Q: What does HSE06 give for trigonal ZnTa<sub>2</sub>O<sub>6</sub> [P312, trigonal]?
A: The calculated electronic band gap is 4.60 eV.
When ZnTa2O6 (Pbcn) is measured, the band gap is 4.36 eV.